Calculated properties

We ran a learned potential (on structures that it relaxed and DFT didn't) on NiLa2SiO6 (R-3, #148) (ion: O, by: vacancy, directions: 3) and found that its MLIP migration energy for three-dimensional vacancy-mediated O diffusion is 0.92 eV.